DFT results

Ta (Im-3m), (110) face, 13.9 Å thin film / r²SCAN / density of states within about 0.2 eV of the Fermi energy 1.174 states/eV per atom
TaWGeSi<sub>3</sub> (Amm2), (010) face, 9.2 Å thin film / optB86b-vdW / density of states within about 0.2 eV of the Fermi energy 0.550 states/eV per atom
1T-Nb<sub>2</sub>CS<sub>2</sub>, atomically thin sheet, N = 3 layers / PBE+D3(BJ) / density of states within about 0.2 eV of the Fermi energy 0.278 states/eV per atom
HfNi<sub>3</sub> (R-3m), (0001) face, 12.7 Å thin film / GGA-PBEsol / density of states within about 0.2 eV of the Fermi energy 0.380 states/eV per atom
TiCrCN (R3m), (11-20) surface, 8.9 Å film / GGA-PBEsol (remark: not the ground state) / density of states within about 0.2 eV of the Fermi energy 0.560 states/eV per atom / spin polarisation in the vicinity of the Fermi level 32.43 % / maximum spin magnetic moment on a single atom 1.283 Bohr magnetons
WRuP<sub>2</sub> (Pmn2<sub>1</sub>) / GGA-PBEsol / density of states within about 0.2 eV of the Fermi energy 0.597 states/eV per atom
TiVTe4 (P2/m) / PBE+D3(BJ) / density of states within about 0.2 eV of the Fermi energy 0.581 states/eV per atom / spin polarisation in the vicinity of the Fermi level 36.68 % / maximum spin magnetic moment on a single atom 1.251 Bohr magnetons
rutile IrO<sub>2</sub>, (100) face, 4.5 Å thin film / GGA-PBE / density of states within about 0.2 eV of the Fermi energy 0.923 states/eV per atom
PtPdSi (I-4m2) / GGA-PBEsol (remark: doubtful) / density of states within about 0.2 eV of the Fermi energy 0.426 states/eV per atom / avg. Fermi velocity v<sub>F</sub> 6.790 10⁵ m/s
GaSb (I-4m2) / LDA / density of states within about 0.2 eV of the Fermi energy 0.375 states/eV per atom / avg. Fermi velocity v<sub>F</sub> 12.43 10⁵ m/s
MgAl (R-3m) / GGA-PBEsol / density of states within about 0.2 eV of the Fermi energy 0.397 states/eV per atom / avg. Fermi velocity v<sub>F</sub> 12.00 10⁵ m/s
RbFeCl3 (P63/mmc), (10-10) surface, 12.2 Å film / GGA-PBEsol / density of states within about 0.2 eV of the Fermi energy 0.607 states/eV per atom / spin polarisation in the vicinity of the Fermi level -100 % / maximum spin magnetic moment on a single atom 3.396 Bohr magnetons
NaPb (P4/mmm), (110) face, 7.1 Å thin film / PBE+SOC / density of states within about 0.2 eV of the Fermi energy 0.679 states/eV per atom
FeSb2, (001) film, about 8 Å thick, with Ni for the outermost Fe / AM05 / density of states within about 0.2 eV of the Fermi energy 0.922 states/eV per atom / spin polarisation in the vicinity of the Fermi level -36.70 % / maximum spin magnetic moment on a single atom 1.653 Bohr magnetons
VSnS<sub>2</sub>Se<sub>2</sub> (C2/m), atomically thin sheet, N = 2 layers / PBE+D3(BJ) / density of states within about 0.2 eV of the Fermi energy 0.496 states/eV per atom / spin polarisation in the vicinity of the Fermi level 54.86 % / maximum spin magnetic moment on a single atom 1.008 Bohr magnetons
Ag<sub>2</sub>CoSn (P4/nmm) / optB88-vdW / density of states within about 0.2 eV of the Fermi energy 0.444 states/eV per atom